First-principles data

compound	space group	method	bulk modulus [GPa]
Pb2Al2O5	Immm	MACE-MPA-0 (machine-learned potential)	34
Ir4BSi	C2/m, no. 12	MACE-MPA-0 (machine-learned potential)	244